Relaxed structures from a DFT study of these cases:
- the reaction La* + F* + CF3COOH(g) → La(CF3COO)* + HF(g) at a top La atom (originally bonded to 9 F) on LaF3(0001)
- the reaction La(CF3COO)* + 2 F* → La vacancy + LaF2(CF3COO)(g) at a top La atom (originally bonded to 9 F) on LaF3(0001)
- the reaction La* + 3 F* → La vacancy + LaF3(g) at a top La atom (originally bonded to 9 F) on LaF3(0001)
- the reaction La* + 3 F* + CF3COOH(g) → La vacancy + LaF2(CF3COO)(g) + HF(g) at a top La atom (originally bonded to 9 F) on LaF3(0001)
- the etch reaction LaF3(s) + CF3COOH(g) → LaF2(CF3COO)(g) + HF(g) of bulk LaF3 (P-3c1)
- a top La atom (originally bonded to 9 F) carrying 1 CF3COO (the surface has 1 F fewer) on LaF3(0001)

They can include metastable forms and reference structures, such as a clean host or a free molecule. Learned potentials proposed many of the starting structures, and made any amorphous part.

A slab (2 C, 83 F, 27 La and 2 O atoms), relaxed in r2SCAN+rVV10 with the first 24 atoms held:
114
Lattice="12.3864 0 0 6.1932 10.727 0 0 0 30" pbc="T T F"
F 9.851 0.834 6.003
F 6.738 0.966 6.004
F 1.99 1.778 6.003
F 3.66 4.408 6.004
F 12.938 4.535 6
F 8.18 5.353 6.004
F 9.845 7.982 6
F 6.738 8.114 6.003
F 14.376 8.937 6
F 10.323 3.577 6.57
F 16.513 7.152 6.57
F 10.322 10.725 6.57
F 0 0 7.025
F 6.193 3.575 7.03
F 12.386 7.151 7.018
La 8.314 2.275 7.205
La 4.007 2.389 7.205
La 12.455 2.486 7.204
La 14.505 5.848 7.205
La 10.198 5.968 7.205
La 6.259 6.062 7.205
La 8.312 9.424 7.204
La 16.392 9.543 7.204
La 12.455 9.638 7.205
F 8.26 0 8.017
F 14.448 3.575 8.013
F 8.258 7.152 8.015
F 2.278 0.903 8.414
F 5.833 1.152 8.415
F 10.468 1.516 8.41
F 8.471 4.479 8.405
F 12.028 4.726 8.404
F 4.273 5.093 8.43
F 14.664 8.057 8.406
F 5.834 8.307 8.405
F 10.463 8.677 8.413
F 8.108 2.144 9.606
F 12.667 2.367 9.611
F 3.984 2.635 9.611
F 14.285 5.724 9.603
F 6.483 5.962 9.604
F 10.202 6.215 9.599
F 8.096 9.309 9.607
F 12.666 9.518 9.604
F 16.399 9.781 9.619
F 10.317 3.576 10.347
F 4.129 0.01 10.382
F 4.127 7.135 10.363
La 2.11 1.216 10.85
La 6.185 1.156 10.845
La 10.282 1.23 10.837
La 12.368 4.725 10.824
La 8.303 4.793 10.82
La 6.178 8.3 10.826
La 10.285 8.378 10.842
La 14.495 8.357 10.826
F 6.198 3.587 10.88
La 4.087 4.778 10.872
F 12.387 7.152 10.927
F 12.378 0.004 10.951
F 14.436 3.584 11.301
F 8.254 7.162 11.262
F 14.456 10.721 11.277
F 10.411 5.683 12.043
F 4.244 2.166 12.072
F 12.084 2.464 12.068
F 8.435 2.624 12.066
F 5.891 6.012 12.065
F 14.655 6.177 12.052
F 16.598 9.203 12.087
F 12.097 9.585 12.061
F 8.454 9.763 12.067
F 10.17 0.879 13.247
F 6.552 1.179 13.241
F 8.099 5.12 13.229
F 1.873 1.479 13.258
F 12.66 4.852 13.26
F 10.177 8.047 13.267
F 6.535 8.336 13.255
F 14.239 8.54 13.262
F 3.979 4.526 13.366
F 4.132 0.018 13.679
F 10.3 3.556 13.672
F 4.134 7.118 13.767
La 6.178 6.062 14.442
La 14.48 6.055 14.441
La 4.098 2.271 14.538
La 8.366 2.371 14.475
La 12.305 2.474 14.472
La 10.269 5.827 14.452
La 16.489 9.415 14.486
La 8.379 9.568 14.472
La 12.306 9.632 14.469
F 6.224 3.604 14.6
F 18.573 10.722 14.702
F 12.343 7.162 14.774
F 14.414 3.642 15.017
F 14.471 10.703 15.025
F 8.272 7.159 15.061
F 5.748 0.943 15.649
F 8.688 4.429 15.643
F 2.496 0.853 15.669
F 10.377 1.755 15.669
F 11.794 4.49 15.673
F 14.91 8.048 15.677
F 5.695 8.093 15.677
F 10.368 8.989 15.683
O 4.167 5.43 15.979
C 3.865 4.538 16.835
O 4.242 3.371 16.872
F 14.17 5.598 17.224
C 15.228 5.032 17.891
F 2.36 4.059 18.643
F 15.75 5.975 18.672

A slab (2 C, 83 F, 27 La and 2 O atoms), relaxed in r2SCAN+rVV10 with the first 24 atoms held:
114
Lattice="12.3864 0 0 6.1932 10.727 0 0 0 30" pbc="T T F"
F 9.851 0.834 6.003
F 6.738 0.966 6.004
F 1.99 1.778 6.003
F 3.66 4.408 6.004
F 12.938 4.535 6
F 8.18 5.353 6.004
F 9.845 7.982 6
F 6.738 8.114 6.003
F 14.376 8.937 6
F 10.323 3.577 6.57
F 16.513 7.152 6.57
F 10.322 10.725 6.57
F 0 0 7.025
F 6.193 3.575 7.03
F 12.386 7.151 7.018
La 8.314 2.275 7.205
La 4.007 2.389 7.205
La 12.455 2.486 7.204
La 14.505 5.848 7.205
La 10.198 5.968 7.205
La 6.259 6.062 7.205
La 8.312 9.424 7.204
La 16.392 9.543 7.204
La 12.455 9.638 7.205
F 8.253 0.009 8.009
F 2.075 3.574 8.006
F 8.251 7.142 8.006
F 2.269 0.902 8.439
F 5.829 1.149 8.409
F 10.472 1.525 8.425
F 8.483 4.471 8.418
F 12.043 4.754 8.402
F 4.275 5.106 8.409
F 14.628 8.054 8.397
F 5.834 8.305 8.414
F 10.486 8.646 8.395
F 8.094 2.175 9.617
F 12.686 2.456 9.605
F 4.035 2.639 9.615
F 14.341 5.712 9.61
F 6.459 5.918 9.612
F 10.172 6.177 9.611
F 8.167 9.234 9.592
F 12.647 9.562 9.621
F 16.312 9.761 9.594
F 10.357 3.561 10.442
F 16.514 7.179 10.395
F 10.286 10.718 10.408
F 6.198 10.715 10.594
La 6.163 1.145 10.83
La 10.297 1.191 10.849
La 12.412 4.734 10.83
La 4.108 4.818 10.831
La 8.315 4.767 10.849
F 12.394 7.161 10.755
La 6.213 8.304 10.823
La 10.284 8.35 10.812
La 14.485 8.379 10.816
La 2.068 1.231 10.871
F 6.192 3.575 10.98
F 8.237 0.032 11.24
F 8.246 7.122 11.231
F 2.109 3.578 11.263
F 4.217 2.056 12.079
F 12.193 2.21 12.075
F 8.465 2.642 12.091
F 10.5 5.723 12.09
F 5.871 6.028 12.072
F 14.588 6.225 12.083
F 16.742 9.377 12.056
F 12.039 9.55 12.111
F 8.287 9.808 12.056
F 12.91 4.522 13.165
F 9.839 8.019 13.164
F 14.371 8.914 13.151
F 10.1 0.94 13.28
F 6.49 1.252 13.288
F 4.03 4.476 13.289
F 8.082 5.083 13.298
F 6.539 8.268 13.271
F 1.989 1.414 13.432
F 10.402 3.656 13.722
F 16.397 7.203 13.707
F 10.32 10.63 13.839
F 12.381 7.152 14.066
La 8.327 9.478 14.432
La 4.232 2.237 14.454
La 8.426 2.478 14.484
La 12.339 2.482 14.524
La 14.467 5.882 14.493
La 10.246 5.979 14.5
La 6.02 6.085 14.469
La 16.414 9.476 14.455
La 12.433 9.58 14.514
F 6.183 10.685 14.538
F 6.22 3.615 14.802
F 8.288 0.085 15.125
F 2.197 3.489 15.104
F 8.143 7.158 15.156
F 12.147 4.867 15.54
F 14.491 8.081 15.539
F 10.514 8.505 15.551
F 5.708 0.874 15.712
F 10.382 1.834 15.682
F 8.86 4.451 15.726
F 4.113 5.476 15.715
F 5.543 8.149 15.678
O 2.662 0.713 16.05
C 2.005 1.476 16.826
O 13.182 1.7 16.82
F 3.999 2.718 17.223
C 2.889 2.227 17.857
F 2.268 3.251 18.417
F 3.316 1.4 18.812

A slab (2 C, 83 F, 27 La and 2 O atoms), relaxed in r2SCAN+rVV10 with the first 24 atoms held:
114
Lattice="12.3864 0 0 6.1932 10.727 0 0 0 30" pbc="T T F"
F 9.851 0.834 6.003
F 6.738 0.966 6.004
F 1.99 1.778 6.003
F 3.66 4.408 6.004
F 12.938 4.535 6
F 8.18 5.353 6.004
F 9.845 7.982 6
F 6.738 8.114 6.003
F 14.376 8.937 6
F 10.323 3.577 6.57
F 16.513 7.152 6.57
F 10.322 10.725 6.57
F 0 0 7.025
F 6.193 3.575 7.03
F 12.386 7.151 7.018
La 8.314 2.275 7.205
La 4.007 2.389 7.205
La 12.455 2.486 7.204
La 14.505 5.848 7.205
La 10.198 5.968 7.205
La 6.259 6.062 7.205
La 8.312 9.424 7.204
La 16.392 9.543 7.204
La 12.455 9.638 7.205
F 14.449 3.576 8.007
F 8.257 7.153 8.009
F 14.452 10.725 8.006
F 2.268 0.894 8.409
F 5.837 1.162 8.428
F 10.474 1.516 8.411
F 8.463 4.472 8.415
F 12.024 4.731 8.414
F 4.279 5.094 8.411
F 14.66 8.051 8.406
F 5.838 8.316 8.411
F 10.471 8.668 8.412
F 8.133 2.116 9.609
F 12.667 2.38 9.608
F 3.957 2.627 9.603
F 14.302 5.715 9.599
F 6.483 5.981 9.606
F 10.175 6.206 9.605
F 8.119 9.292 9.62
F 12.676 9.533 9.607
F 16.373 9.779 9.609
F 4.141 0.006 10.379
F 10.31 3.575 10.396
F 4.131 7.144 10.373
La 2.114 1.214 10.834
La 10.281 1.215 10.836
F 6.188 3.577 10.797
La 12.376 4.722 10.842
La 4.083 4.783 10.83
La 8.289 4.792 10.84
La 6.186 8.291 10.838
La 10.281 8.372 10.835
La 14.495 8.356 10.824
La 6.202 1.152 10.867
F 12.383 7.154 10.872
F 6.198 10.723 10.892
F 14.439 3.576 11.276
F 8.26 7.161 11.287
F 14.453 10.712 11.298
F 14.612 6.188 12.046
F 4.274 2.133 12.068
F 12.085 2.421 12.068
F 8.364 2.612 12.072
F 10.436 5.708 12.062
F 5.901 5.954 12.069
F 16.628 9.258 12.069
F 12.088 9.569 12.063
F 8.476 9.796 12.091
F 10.12 0.889 13.248
F 3.878 4.471 13.243
F 8.105 5.116 13.244
F 6.577 8.311 13.248
F 6.552 1.113 13.328
F 1.903 1.553 13.251
F 12.696 4.782 13.276
F 10.195 8.074 13.288
F 14.263 8.575 13.26
F 10.292 3.551 13.661
F 4.155 7.154 13.661
F 4.149 0.054 13.769
La 12.316 9.568 14.446
La 3.978 2.36 14.506
La 8.379 2.356 14.492
La 12.296 2.474 14.473
La 10.262 5.823 14.466
La 14.578 6.003 14.452
La 6.148 6.052 14.479
La 16.481 9.421 14.474
La 8.391 9.551 14.487
F 6.185 3.546 14.607
F 6.195 10.715 14.619
F 12.379 7.132 14.736
F 14.382 3.626 15.095
F 8.283 7.162 15.095
F 14.459 10.665 15.064
F 8.679 4.424 15.642
F 4.201 5.349 15.624
F 2.447 0.858 15.668
F 10.397 1.715 15.665
F 11.757 4.48 15.691
F 14.954 7.988 15.678
F 5.681 8.114 15.665
F 10.404 8.973 15.712
O 5.747 0.928 15.889
C 5.6 1.686 16.903
O 4.719 2.53 17.041
F 7.874 2.063 17.323
C 6.743 1.572 17.932
F 6.995 0.304 18.258
F 6.544 2.274 19.029

A molecule (2 C, 5 F, 1 La and 2 O atoms), relaxed in r2SCAN+rVV10:
10
pbc="F F F"
La -1.752 -0.303 1.594
F -1.47 -1.387 3.358
F -3.639 0.546 1.295
O -0.441 -0.978 -0.413
C 0.311 0.02 -0.28
C 1.44 0.243 -1.314
F 2.609 0.431 -0.691
F 1.565 -0.789 -2.145
F 1.17 1.34 -2.038
O 0.207 0.878 0.635
